Computed values

formula  symmetry  method  density [g/cm³]  energy relative to competing phases [meV/atom]  atomization energy per atom [eV atom⁻¹]
Mo2Se5  C2/m  r2SCAN+rVV10  6.37  20  4.27